Simulation summary

Formula, System, Method, Smallest eigenvalue of the on-site force-constant matrix of S [eV/Å²], Middle eigenvalue of the on-site force-constant matrix of S [eV/Å²], on-site IFC of S (stiffest axis) [eV/Å²]
rutile SnO2, "S_O defect, neutral", DFT-PBEsol, 5.0, 15.9, 28.0